First-principles data

- CaLaIrAu (Amm2): PET-OMat-S (machine-learned potential) volume 24.9 Å³ per atom